trigonal CoV2BaO8 (11-20) surface [P-3], slab thickness = 7.7 Å by HISS → calculated Eg 3.27 eV
trigonal SnBr2 [P-3m1], sheet, 1 layer thick by HSEsol → calculated Eg 2.92 eV [experiment: bulk SnBr2 (Pnma): band gap = 3.4 eV]